Simulation summary

When Se8 Sn1 Ti3 (P-4, #81) is calculated with WC (remark: doubtful: it includes the strain energy of another functional's geometry), the E$_{form}$ is -0.67 eV/atom.
We ran optB88-vdW on HfTi2SiO8 (P2/m) (remark: doubtful: it includes the strain energy of another functional's geometry) and found that its E$_{form}$ is -3.33 eV/atom.
We ran DFT (PBEsol) on Ag1 In1 La2 Sb4 (P-4m2, #115) and found that its E$_{form}$ is -0.66 eV/atom.
We ran LAK on Mg3 S5 Se1 Zn3 (P3m1, #156) (remark: doubtful: it includes the strain energy of another functional's geometry) and found that its E$_{form}$ is -1.36 eV/atom.
We ran BLYP on β-Li$_3$VO$_4$ and found that its E$_{form}$ is -2.61 eV/atom.
When Pb1 Sc1 Y1 (I4/mmm, #139) is calculated with DFT (PBE), the E$_{form}$ is -0.49 eV/atom.
When ordered Ta$_{0.5}$Nb$_{0.5}$W$_{2.5}$Mo$_{0.5}$ (R3m, #160) is calculated with DFT (r2SCAN), the E$_{form}$ is -0.07 eV/atom.
We ran PBEsol+D3(BJ) on cubic CsPbBr$_3$ (Pm-3m, #221) and found that its E$_{form}$ is -1.63 eV/atom.
We ran PET-MAD-S 1.6 (machine-learned potential) on B1 C1 Si1 V1 (R3m, #160) (remark: doubtful: it includes the strain energy of another functional's geometry) and found that its E$_{form}$ is 0.07 eV/atom.
We ran rVV10 on ordered Sn$_{0.25}$Ge$_{0.75}$Se$_{0.625}$Te$_{0.375}$ (Pm, #6) and found that its E$_{form}$ is -0.23 eV/atom.
We ran r2SCAN+D3(BJ) on Re1 S4 Ti1 (P-6m2, #187) and found that its E$_{form}$ is -0.95 eV/atom.
When ordered Bi$_2$Se$_{0.75}$Te$_{0.25}$ (P3m1, #156) is calculated with PBE+D3(BJ), the E$_{form}$ is -0.15 eV/atom.
When B1 N1 (P-6m2, #187) is calculated with DFT (LDA), the E$_{form}$ is -1.51 eV/atom. In experiments on B1 N1 (phase not stated), the formation enthalpy is -60.7 kcal/mol (powder, 298 K, combustion calorimetry).
When S3 Se3 Sn1 Zn5 (P3m1, #156) is calculated with DFT (PBE), the E$_{form}$ is -0.63 eV/atom.
When Si4 Ti3 W1 (Pmm2, #25) is calculated with DFT (r2SCAN), the E$_{form}$ is -0.36 eV/atom.
When Pt2 Se6 Ti1 (P-3m1, #164) is calculated with rev-vdW-DF2 (remark: doubtful: it includes the strain energy of another functional's geometry), the E$_{form}$ is -0.61 eV/atom.
When Li2MgSb2O7 (I4/mmm) is calculated with SevenNet-l3i5+D3(BJ) (machine-learned potential), the E$_{form}$ is -1.74 eV/atom.
We ran DFT (PBE) on Al6 As3 P1 Sb2 (Cm, #8) and found that its E$_{form}$ is -0.37 eV/atom.
We ran DFT (LDA) on RuNiAl2 (P4/mmm) and found that its E$_{form}$ is -0.70 eV/atom.
We ran r2SCAN+D3(BJ) on ordered AlP$_{0.5}$As$_{0.5}$ (Cm, #8) (remark: doubtful: it includes the strain energy of another functional's geometry) and found that its E$_{form}$ is -0.66 eV/atom.
When ordered In$_{0.75}$Al$_{0.25}$N (P3m1, #156) is calculated with MACE-MPA-0 (machine-learned potential), the E$_{form}$ is -0.26 eV/atom.
We ran PET-OMat-S (machine-learned potential) on Au1 Co1 (R-3m, #166) and found that its E$_{form}$ is 0.31 eV/atom.
When HfVOs4 (P63/mmc) is calculated with DFT (PBE), the E$_{form}$ is -0.09 eV/atom.
We ran DFT (PBE) on B1 N5 Sc4 (C2/m, #12) (remark: doubtful: it includes the strain energy of another functional's geometry) and found that its E$_{form}$ is -1.11 eV/atom.
We ran DFT (PBEsol) on Ag3SbO3 (I-43m) (remark: doubtful) and found that its E$_{form}$ is -0.46 eV/atom.
When Ir1 Pt1 (R-3m, #166) is calculated with DFT (PBEsol), the E$_{form}$ is 0.09 eV/atom.
When Ni1 O6 Sr2 Tl2 (I4/mmm, #139) is calculated with PBE+U, the E$_{form}$ is -1.77 eV/atom.
We ran PET-OMAD-S (machine-learned potential) on ordered Cd$_{0.2}$Zn$_{0.8}$S (R3m, #160) and found that its E$_{form}$ is -0.77 eV/atom.
When Mo1 Si4 Ti1 (Amm2, #38) is calculated with DFT (PBEsol) (remark: doubtful: it includes the strain energy of another functional's geometry), the E$_{form}$ is -0.44 eV/atom.
We ran PET-OMat-S (machine-learned potential) on IrCu3 (Fm-3m) and found that its E$_{form}$ is 0.18 eV/atom.
When Ga4P (P-43m) is calculated with DFT (PBE) (remark: doubtful: it includes the strain energy of another functional's geometry), the E$_{form}$ is 0.14 eV/atom.
When MgSn4SeTe4 (I4mm) is calculated with PET-MAD-S 1.6 (machine-learned potential), the E$_{form}$ is -0.43 eV/atom.